DFT results

compound  symmetry  system  method  remark  result
a-InGaZnO (In:Ga:Zn = 2:1:3)  -  O atom (neighbours Ga at 1.89 Å (which has 4 O), Zn at 1.95 Å (5 O), Zn at 1.96 Å (4 O), In at 2.18 Å (6 O)), sample 4, generated by quenching, no defect introduced, smeared by 1 eV, energy axis anchored to the peak position measured for ZnO  r²SCAN with a full core hole  not checked against measurements; a learned potential made the glass  O K-edge XANES peak height (absolute cross section, peak 1 of 2) 1.12 Mb; absolute height of the 2nd of 2 peaks in the oxygen K-edge absorption spectrum 0.94 Mb
interstitial hydrogen in amorphous indium silicon zinc oxide (In:Si:Zn = 3:1:2)  -  q = +1, O–H group with O–In = 2.10, 2.16 Å and H···O = 1.98 Å to the next O  r2SCAN  a learned potential made the glass; this method's wavenumbers just missed their lab check  O-H stretching vibration wavenumber without anharmonic correction 3415 1/cm; bond length d(O-H) 0.982 Å; Q_B(H) 0.60 e
Aurivillius-phase SBT  Cmc21  substitutional Pt on the Sr site  DD-RSH-CAM  spin-orbit coupling matters here, and is left out; less sure for a partly filled d or f shell  ε(2+/0) − E_v 1.46 eV; E_c − ε(2+/0) 2.97 eV; ε(0/2−) − E_v 3.59 eV; E_c − ε(0/2−) 0.85 eV
the aqueous cleavage of the Mo-O bond of MoO2(OH)-OMoO2OH (a cluster model of MoO3) by NH2OH (by its O)  -  3 further explicit waters, etchant at 1 mol/L, a path on which the metal first binds the new group  ωB97M-V/C-PCM//B3LYP-D4  this method missed its lab check; the metal has fewer neighbors than in many solids, so may react far more easily than its film; the metal may hold too few waters; ωB97M-V's barriers on metals are below measured ones; forms with a further bridge, which can be much lower, were left out  effective activation Gibbs energy at 25 °C (maximum rise above the lowest preceding minimum, reactants included) 41.5 kJ mol⁻¹; log10 of the per-bond transition state theory rate in s⁻¹ at 25 °C in 1 M etchant 5.5
InP (indium(III) phosphide)  F-43m  C_In at the In core of the 30° Shockley partial dislocation, Burgers vector 1/6⟨112⟩, line along ⟨110⟩, glide plane (111), core structure: glide set, with its core atoms paired along the line, one defect per 16.7 Å of line  HSE06 on r²SCAN geometries  not checked against measurements; includes the potential of a charged line, which depends on the cell  +1/0 charge-state transition energy at the dislocation core, referenced to the bulk valence band edge 1.25 eV
interstitial H atom in the vicinity of the a-HfO2/a-SiO2 interface  -  amorphous HfO2 layer, 4.0 Å away from interface 1, bonded to 1 oxygen when the charge is +2 and to 3 hafnium when it is -1  HISS  one site in one model; shallow levels aren't counted; its depth differs with its charge  thermodynamically stable charge state with E_F at the valence band maximum of amorphous HfO2 2 e; stable charge q with the Fermi energy at the amorphous HfO2 conduction-band edge -1 e
surface reaction WOF_ad → WF_ad + O_ad on Si-terminated WSi2(112) (tetragonal phase) in the presence of 9.6 coadsorbed F per nm²  -  1.24 nm² surface supercell  harmonic transition-state theory on RPBE//rev-vdW-DF2  the surface itself rearranges; the barrier may be too high, as the path starts above the reactants' lowest state; may include a further rebuilding of the surface  log10(k_rev/s⁻¹) at 300 °C, per site at unit coverages 1.2
amorphous Ga2O3  -  O atom (bonded to 3 Ga; 3.33 Å from the defect) (the lower in shift of 2 such) at an O vacancy holding one H (charge +1; as H on metal; the missing O was bonded to 3 Ga; nearest metals Ga at 1.8 Å, Ga at 2.1 Å, Ga at 2.4 Å, Ga at 3.2 Å and Ga at 3.5 Å)  r2SCAN  not checked against measurements; a learned potential made the glass; without the cell's charged background, about 0.2 eV higher per unit of positive charge; with the core hole its sign may differ  O 1s XPS binding energy shift (initial-state approximation) referenced to the mean of all O sites in the defect-free film -0.07 eV; initial-state O 1s core-level binding energy shift relative to the same atom in the defect-free structure 0.05 eV
amorphous In-Ga-O with In:Ga = 2:1  -  O atom (neighbours Ga at 1.92 Å (which has 5 O), In at 2.04 Å (5 O), In at 2.13 Å (5 O)), sample 3, generated by quenching, no defect introduced, smeared by 1 eV, energy axis anchored to the peak position measured for ZnO  r²SCAN with half a core hole  such values missed their lab check; a learned potential made the glass  O K-edge XAS peak position (5th of 5 peaks) 546.6 eV
splitting of Al(C2H5)3* into Al(C2H5)2* and C2H5* on the aluminum-terminated (110) face of Al3Ta already carrying 5.0 adsorbed iodine atoms per square nanometer  -  1.4 nm² surface supercell  rev-vdW-DF2  this method missed its lab check on clean surfaces' barriers; the saddle has no imaginary mode on a rigid slab; it binds differently on the clean surface; the clean surface's value is doubtful  transition-state energy relative to that on the clean surface, both referenced to the gas phase 0.77 eV
bixbyite In2O3  Ia-3  Ga on In's site next to a vacancy of In, in its lowest form at each charge  DD-r²SCAN  the supercell may bias an open shell's anisotropy; not checked against measurements  lower bound over defect orientations of the formation energy change per unit tensile biaxial strain in the (001) plane, defect charge 0 51 meV/%; largest (most positive or least negative) strain derivative of the formation energy among defect orientations, (001) biaxial tension, q = 0 77 meV/%; strain derivative of the defect formation energy for uniaxial stress along [110] (tensile strain positive), charge state 0, minimum over defect orientations -26 meV/%; highest slope of formation energy vs. tensile strain among defect orientations, uniaxial stress along [110], charge 0 77 meV/%
MoSi2  I4/mmm  free-standing 2.27 nm thick (110) film, 10 atomic layers, 300 K, current along [1-1-1]  r2SCAN  not checked against measurements  ballistic conductance normalised to width 7.09 G₀/nm; area-specific ballistic conductance G_bal/A 0.242 ×10¹⁵ S/m²; ballistic conductance per unit area normalised by its bulk value 1.79; relative conductivity σ/σ_bulk (constant-τ approximation, same τ for both) 1.04